Simulation summary

With r2SCAN, we obtain for Sc2Bi (space group P4/nmm) a nearest neighbours (Sc–Bi) of 3.01 Å and a nearest neighbours (Sc–Sc) of 3.04 Å. Calculations on the strontium uranium scandium arsenide Sr₃USc₂As₆ (space group C2/m) with r2SCAN+rVV10 yield a nearest neighbours (U–As) of 2.76 Å, a nearest neighbours (Sc–As) of 2.80 Å and a nearest neighbours (Sr–As) of 3.11 Å. With r2SCAN, we obtain for V2CrPtN (space group P4/mmm) a nearest neighbours (V–N) of 1.96 Å, a nearest neighbours (Cr–N) of 1.98 Å and a nearest neighbours (Cr–Pt) of 2.78 Å. With r2SCAN, we obtain for O₁₂Po₃Rb₂Ta (space group R-3m) a nearest neighbours (Ta–O) of 1.97 Å, a nearest neighbours (Po–O) of 2.05 Å and a nearest neighbours (Rb–O) of 3.24 Å. With r2SCAN+rVV10, we obtain for C₂H₆N₁₀ (space group P-1) a nearest neighbours (H–N) of 1.02 Å, a nearest neighbours (C–H) of 1.08 Å, a nearest neighbours (C–N) of 1.29 Å and a nearest neighbours (N–N) of 1.31 Å. Calculations on dhcp cobalt (space group P6₃/mmc) with r2SCAN yield a nearest neighbours (Co–Co) of 2.47 Å. Calculations on Ag3SiCl2F6 (space group C2/m) with r2SCAN yield a nearest neighbours (Si–F) of 1.68 Å and a nearest neighbours (Ag–Cl) of 2.45 Å. Calculations on HPRb₂Zn (space group P2₁/m) with r2SCAN+rVV10 yield a nearest neighbours (Zn–H) of 1.70 Å, a nearest neighbours (Zn–P) of 2.32 Å and a nearest neighbours (Rb–H) of 2.88 Å. With r2SCAN+rVV10, we obtain for the cesium barium antimonide CsBaSb (space group P6₃/mmc) a nearest neighbours (Ba–Sb) of 3.56 Å and a nearest neighbours (Cs–Cs) of 3.76 Å. Calculations on the gold rhodium tin selenide AuRhSnSe₃ (space group Cmcm) with r2SCAN yield a nearest neighbours (Au–Se) of 2.50 Å, a nearest neighbours (Rh–Se) of 2.51 Å and a nearest neighbours (Sn–Se) of 2.75 Å. Calculations on intermetallic La₂CoAgZn (space group P4/mmm) with r2SCAN yield a nearest neighbours (Co–Zn) of 2.33 Å, a nearest neighbours (La–Co) of 2.59 Å and a nearest neighbours (La–Ag) of 3.49 Å. With r2SCAN+rVV10, we obtain for BaCuAs (space group I41md) a nearest neighbours (Cu–As) of 2.50 Å and a nearest neighbours (Ba–Cu) of 3.31 Å.